{"formula": "W", "sg": "Im-3m", "case": "interstitial O, under 1 bar each of H2O and H2, if no compound forms", "xc": "r2SCAN+rVV10 on rescaled r2SCAN geometries", "remark": "the same calculation in r2SCAN missed its lab check on heats of solution", "base-10 logarithm of the solid solubility of oxygen at 100 °C in atoms per matrix atom": -43.9, "base-10 logarithm of the solid solubility of oxygen at 400 °C in atoms per matrix atom": -25.1, "base-10 logarithm of the solid solubility of oxygen at 800 °C in atoms per matrix atom": -16.2}